[DFT-HSE06] SrPt2ZnMg [I-4m2, #119]: electronic density of states near the Fermi level (within about 0.2 eV) = 0.306 states/eV per atom